Task: estimate the HSE06 result for orthorhombic Mg<sub>5</sub>Ga<sub>2</sub>O<sub>8</sub> in Immm, orthorhombic.
Answer: net spin moment 0.00 μB/atom

Task: estimate the r2SCAN result for a neutral nitrogen vacancy (V<sub>N</sub>) in rhombohedral Mn<sub>4</sub>MoN<sub>5</sub> in R3m, rhombohedral (μ_N at the N-rich limit).
Answer: E<sub>form</sub> 0.77 eV

Q: What does r2SCAN give for a (110)-oriented surface of tetragonal CaBi<sub>2</sub>O<sub>4</sub> in P4<sub>2</sub>/mbc, tetragonal?
A: The E<sub>vac</sub> − E<sub>VBM</sub> is 6.05 eV.

Q: What does r2SCAN give for orthorhombic Zr<sub>2</sub>Co<sub>2</sub>Ga<sub>3</sub>Al<sub>7</sub> in Pma2, orthorhombic?
A: The shear elastic modulus is 82 GPa and the Young's modulus is 202 GPa.

Q: What does HSE06+D3 give for triclinic LiMoSe<sub>2</sub> in P-1, triclinic?
A: The E<sub>f</sub> is -0.92 eV/atom.

Q: What does r²SCAN+rVV10 give for rhombohedral Ca<sub>3</sub>La<sub>2</sub>Cu<sub>6</sub> in R-3m, rhombohedral?
A: The net spin moment is 0.00 μB/atom.

Task: estimate the r²SCAN, against HSE06's band edges result for interstitial hydrogen (H<sub>i</sub>) in trigonal La<sub>6</sub>SnGe<sub>2</sub>S<sub>14</sub> in P3, trigonal.
Answer: donor transition level below the conduction band minimum 0.96 eV, acceptor transition level relative to the valence band maximum 0.51 eV, depth of the defect's deepest level from the nearer band edge 0.51 eV and defect formation energy of interstitial hydrogen in the +1 charge state for E<sub>F</sub> at the top of the valence band 0.89 eV

Task: estimate the r2SCAN result for the (101) surface of MgZnAlO2(BO3) in Pbam.
Answer: specific surface energy 1.34 J m⁻²

Task: estimate the a fit to the RPA's screening (on r²SCAN's bands) result for orthorhombic ScGaN<sub>2</sub> in Pna2<sub>1</sub>, orthorhombic.
Answer: inverse screening length μ 1.39 Å⁻¹

Q: What does HSEsol give for rhombohedral BeIn<sub>15</sub>As<sub>15</sub>Se in R3m, rhombohedral?
A: The E<sub>f</sub> is -0.27 eV/atom.

Q: What does r²SCAN+rVV10 give for a (100)-oriented surface of monoclinic Y<sub>2</sub>C<sub>2</sub>Sb in C2/m, monoclinic?
A: The work function φ is 3.71 eV.

Q: What does QSGW give for orthorhombic Zn<sub>3</sub>MoN<sub>4</sub> in Pmn2<sub>1</sub>, orthorhombic?
A: The calculated bandgap energy is 3.84 eV.